| compound | case | theory | remark | segregation energy from a substitutional site in bulk NiSi2 (negative if bound) (most stable site) [eV] |
|---|---|---|---|---|
| S substituting for Si at the coincidence interface of Si-terminated NiSi2(111) with Ta-terminated WC-type TaN(0001) | one solute atom per 0.88 nm², matched at 7:12 surface cells, rotated by 10.9°, TaN strained by -1% and -1% | DFT-PBEsol | not checked against measurements; an idealized interface, with no sites tried inside the TaN | -1.25 |